First-principles data

transition-state theory on rev-vdW-DF2//r2SCAN+rVV10 run on bare TiN(100), reaction Ru(dmbd)(CO)3 → Ru(dmbd)(CO)2* + CO* (Ru(dmbd)(CO)3 = tricarbonyl(2,3-dimethylbutadiene)ruthenium) at a full inhibitor layer of acetylacetone (enol) (bound by Hacac → C5H7O2* + ½ H2; 3.4 per nm²), 1.78 nm² cell, gas at 10 Pa (remark: not checked against measurements; from a constrained structure, not a true saddle; with estimated vibrations) finished: log10 of the reaction probability at 250 °C = -42.0
transition-state theory on optB88-vdW//r2SCAN+rVV10 run on amorphous Al2O3 surface bearing 7.2 OH groups per nm², reaction [C2H3O2]* + Ru(EtCp)2 → EtCp* + [C2H3O2]Ru(EtCp)* (Ru(EtCp)2 = bis(ethylcyclopentadienyl)ruthenium) at a full inhibitor layer of acetic acid (bound by AcOH + OH* → C2H3O2* + H2O; 5.4 per nm²), 1.11 nm² supercell, gas pressure 10 Pa (remark: not checked against measurements; from a constrained structure, not a true saddle; one patch of a glass that a learned potential made; the reference layer relaxed to a lower form; the slab has a lower form; with estimated vibrations) finished: log10 of the reaction probability at 250 °C = -46.3